Calculated properties

C6H2BrF3 (Pc) was studied in r2SCAN+rVV10, where its electron effective mass equals 6.60 mₑ. Ba5RhBr5 (C2/m) was studied in r2SCAN+rVV10, where its electron effective mass equals 3.20 mₑ. norrishite (KLiMn2Si4O12) was studied in r2SCAN+U, where its electron effective mass equals 21.00 mₑ. Within DFT-r2SCAN, K2Bi(IO3)5 (Aem2) is found to have an electron effective mass of 1.90 mₑ.